Calculated properties

Dion–Jacobson RbNdTa2O7 (space group P4/mmm, tetragonal) was studied in r²SCAN (remark: has imaginary modes; without LO-TO splitting), where its highest Γ-point phonon frequency equals 927 cm-1.